When AlAs (F-43m) at 6.25% Ge occupancy of the As site (1.4×10²¹ Ge atoms per cm³) (periodic dopants in charge state q = 0, undoped lattice parameters from r2SCAN, w/o SOC) is calculated with LAK on r2SCAN geometries (remark: not checked against measurements), the mean energy of the Ge p level in the valence band (above the valence band edge) is -0.56 eV, the bottom of the Ge p level in the valence band (above the valence band edge) is -0.72 eV, the top of the Ge p level in the valence band (above the valence band edge) is -0.28 eV, the filling of the Ge p level in the valence band is 100 % and the share on Ge of the Ge p level in the valence band is 31 %.